DFT results

According to r2SCAN+rVV10//rev-vdW-DF2, the reaction Mo((CH3)3CN)Cl* → MoCl* + (CH3)3CN* on Mo(110) (remark: the same calculation in rev-vdW-DF2 missed its lab check; the saddle is mainly another motion than the bond's breaking) has an E_a from the adsorbed reactant of 0.60 eV.
According to RPBE//rev-vdW-DF2, RhCl(PF3)2(a) → Rh(PF3)2(a) + Cl(a) on the Rh(111) surface with a preadsorbed chlorine density of 2.5 atoms/nm² (1.57 nm² cell) (remark: it may split as it lands) has an E_a from the adsorbed reactant of 0.05 eV.
According to optB88-vdW//rev-vdW-DF2, the reaction Ru(C2H5)Cp(CO)2* → RuCp(CO)2* + C2H5* on Ru(0001) precovered with 1.9 (Cp) per nm² (1.59 nm² cell) (remark: the same calculation in rev-vdW-DF2 missed its lab check on clean surfaces' barriers) has an E_a from the adsorbed reactant of 0.75 eV, a transition-state energy relative to the gas-phase reactant of -1.95 eV and a ΔΔE_TS (covered − clean, each vs. gas phase) of 0.20 eV.
At the r2SCAN+rVV10//rev-vdW-DF2 level, the reaction Mo(CH3NCH2)(N(CH3)2)3* → Mo(N(CH3)2)3* + CH3NCH2* on Mo/N-terminated β-Mo2N(001) (remark: the same calculation in rev-vdW-DF2 missed its lab check) shows an E_a from the adsorbed reactant of 0.51 eV.
According to rev-vdW-DF2, the reaction Ni(CO)4* → Ni(CO)3* + CO* on Al/Ni-terminated NiAl(110) precovered with 6.4 CO per nm² (0.94 nm² cell) (remark: this method missed its lab check on clean surfaces' barriers) has an E_a from the adsorbed reactant of 0.38 eV.
At the RPBE//rev-vdW-DF2 level, the reaction cyclo[CH(Si)CHCHCHCH]* → (Cp)* + Si* on Si-terminated hexagonal MoSi2(10-11) shows an E_a from the adsorbed reactant of 1.02 eV.
At the RPBE//rev-vdW-DF2 level, CH3C(CH)CH(a) → CH3CCH(a) + CH(a), IrAl(110), Al/Ir termination shows an E_a from the adsorbed reactant of 1.53 eV.
At the optB88-vdW//rev-vdW-DF2 level, Ir–CO bond cleavage in adsorbed Ir(CO), giving Ir* + CO*, on Ir(211) (remark: the same calculation in rev-vdW-DF2 missed its lab check) shows an E_a from the adsorbed reactant of 0.46 eV.
According to r2SCAN+rVV10//rev-vdW-DF2, SiHI* dissociation to SiH* and I* on C54-phase TiSi2(131) with mixed Si/Ti termination (indexed with a < b < c) (remark: the same calculation in rev-vdW-DF2 missed its lab check) has an E_a from the adsorbed reactant of 0.06 eV.
According to RPBE//rev-vdW-DF2, the reaction AlH3F* → AlH3* + F* on Al/Rh-terminated RhAl(110) has an E_a from the adsorbed reactant of 1.26 eV.
According to optB88-vdW//rev-vdW-DF2, the reaction (Cp)* → cyclo[CCHCHCHCH]* + H* on Si-terminated CoSi2(111) precovered with 16.1 Si per nm² (1.12 nm² cell) (remark: the same calculation in rev-vdW-DF2 missed its lab check on clean surfaces' barriers; the barrier may be too high, as the path starts above the reactants' lowest state) has an E_a from the adsorbed reactant of 1.57 eV, a reverse E_a relative to isolated adsorbed products of 1.27 eV and a ΔΔE_TS (covered − clean, each vs. gas phase) of 0.36 eV.
According to r2SCAN+rVV10//rev-vdW-DF2, the decomposition of chemisorbed or physisorbed CH3CHCH to surface-bound CH2CHCH and H on Al/Co-terminated CoAl(110) (remark: the same calculation in rev-vdW-DF2 missed its lab check; the energy of spin polarization is rev-vdW-DF2's; the slab's lower magnetic state isn't used) has an E_a from the adsorbed reactant of 0.93 eV.
According to optB88-vdW//rev-vdW-DF2, the surface reaction SiHN(C(CH3)(NCH(CH3)2))(CH(CH3)2)(ads) → SiN(C(CH3)(NCH(CH3)2))(CH(CH3)2)(ads) + H(ads) on CoSi(100) with Co/Si termination (remark: the same calculation in rev-vdW-DF2 missed its lab check) has an E_a from the adsorbed reactant of 0.42 eV.